Simulation summary

single Sn adatom at a triangular-microfacet step edge (B step) on the (111) face of Ir
functional: RPBE
remark: the same calculation in r2SCAN+rVV10 missed its lab check on metal adatoms
Ead at the lower side of the step edge (isolated-atom reference, negative = stable): -4.705 eV

single Ta adatom at a triangular-microfacet step edge (B step) on the (0001) face of Os
functional: r2SCAN+rVV10
remark: this method missed its lab check on metal adatoms
Ead at the lower side of the step edge (isolated-atom reference, negative = stable): -8.836 eV

Mn monomer at an A step (square microfacet) on Cu(111)
functional: DFT (PBEsol)
remark: the same calculation in r2SCAN+rVV10 missed its lab check on metal adatoms
Ead at the lower side of the step edge (isolated-atom reference, negative = stable): -3.593 eV

isolated Co adatom at a close-packed step edge of Rh(100)
functional: RPBE
remark: the same calculation in r2SCAN+rVV10 missed its lab check on metal adatoms
Ead at the lower side of the step edge (isolated-atom reference, negative = stable): -4.106 eV

a single Mo adatom at an A step (with a square microfacet) of Zn(0001)
functional: RPBE
remark: the same calculation in r2SCAN+rVV10 missed its lab check on metal adatoms; the adatom is metastable, as it's lower once it enters or rearranges the surface; the adatom is partly embedded, or the surface buckles under it; probably depends on the cell's size; functionals disagree on its spin
Ead at the lower side of the step edge (isolated-atom reference, negative = stable): -3.354 eV